Computed values

| Formula | Space group | Functional | Result |
|---|---|---|---|
| NaSnS$_2$ | R$\bar{3}$m | the RPA on the volume (on PBEsol's orbitals) | volume by the RPA 21.70 Å³ per atom |
| KNa2BO3 | Pmmn | diffusion Monte Carlo on cohesion (with LDA's fixed nodes) | cohesive energy by diffusion Monte Carlo 4.68 eV per atom |
| Na6TeO6 | P21/c | diffusion Monte Carlo on cohesion (with LDA's fixed nodes, against r2SCAN) | correction by diffusion Monte Carlo to the cohesive energy -0.10 eV per atom |
| NaMn$_{16}$O$_{32}$ | Pm | r2SCAN+U | volume 11.1 Å³/atom |